DFT results

With r²SCAN, we obtain for NiPdZn2 (space group I4/mmm) a phonon-limited resistivity at 300 K along the best direction of 2.64 μΩ cm, a ratio of the highest to the lowest resistivity by direction of 1.96, a phonon-limited resistivity at 77 K by Ziman's formula in r2SCAN of 0.67 μΩ cm, a rise of the phonon-limited resistivity with temperature at 300 K in r2SCAN of 0.36 % per K, a Drude lifetime of the electrons at 300 K in r2SCAN of 26.7 fs and a plasma energy in r2SCAN of 6.84 eV.